| compound | space group | functional | remark | ω$_{max}$(Γ) [cm⁻¹] |
|---|---|---|---|---|
| BeSiN2 | Pmc21 | HSE06 | without LO-TO splitting | 910 |
| ThHf2O6 | P21/c | r2SCAN | without LO-TO splitting | 750 |